compound; symmetry; system; functional; remark; substitution energy E_sub [eV]
MgAu₅Ag₂; C2/m, no. 12; Mg-site Zn, 1 of 4 replaced; r2SCAN; -; 1.11
AlB2-type ZrB₂; P6/mmm, no. 191; Zr-site Rh, 1 of 8 replaced; r2SCAN+SOC; -; 4.39
HfSn₃S₃Se₅; P3m1, no. 156; S-site As (site 3 of 3), 1 of 9 replaced; r2SCAN+D3(BJ); doubtful: it includes the strain energy of another functional's geometry; 2.04
YScAlInN₄; Cm, no. 8; N-site C (next to 2 Al, 1 In, 1 Sc and 2 Y), 1 of 16 replaced; PBEsol; -; 3.80
chalcopyrite ZnSnAs₂; -; Zn-site W, 1 of 8 replaced; PBEsol; -; 2.97
Pb₅CdS₃Se₃; Pmm2, no. 25; S-site Cl (site 1 of 3), 1 of 6 replaced; HSE06; doubtful: it includes the strain energy of another functional's geometry; 0.02
LaAg₃Al; I4mm, no. 107; Al-site Sn, 1 of 5 replaced; PBEsol; -; -0.33
VMnRuZn; F4̄3m, no. 216; Ru-site Mo, 1 of 8 replaced; PBEsol; doubtful; 1.15
Ti₃InS₆; P3̄m1, no. 164; S-site Cl (site 1 of 3), 1 of 24 replaced; r2SCAN+rVV10; -; -0.27
V₄InC₂Sb; P6̄m2, no. 187; In-site Zn, 1 of 4 replaced; LDA; doubtful: it includes the strain energy of another functional's geometry; 0.23
Pt₂Zn₃Sn₂; P6₃/mmc, no. 194; Sn-site As, 1 of 12 replaced; r2SCAN+rVV10; -; 0.55
BaAuIn₂Ge; I4mm, no. 107; In-site Cd, 1 of 10 replaced; r2SCAN+D3(BJ)-ATM+SOC; doubtful: it includes the strain energy of another functional's geometry; 0.23